DFT results

Q: What does ωB97X-D3(BJ) give for gaseous BH(iPr)2 (name: diisopropylborane)?
A: The Hirshfeld charge on B is 0.16 e, the Hirshfeld charge q of the H atom bonded only to the central B is -0.07 e and the Hirshfeld charge on each isopropyl ligand is -0.04 e.